Within DFT-r2SCAN, SrP8N14 in Cmcm is found to have a Frohlich coupling strength for holes of 3.35, a hole polaron binding energy of 280 meV and a polaronic hole mass of 9.0 m_e. CaY2Ge4O12 in Cmme was studied in DFT-r2SCAN, where its Frohlich coupling strength for holes equals 7.66. sulfospurrite (Ca5Si2O8(SO4)) was studied in DFT-r2SCAN, where its Frohlich coupling strength for holes equals 13.4. Within DFT-r2SCAN, Co4SnS8 in F-43m is found to have a Frohlich coupling strength for holes of 0.144, a hole polaron binding energy of 4.6 meV and a polaronic hole mass of 3.4 m_e.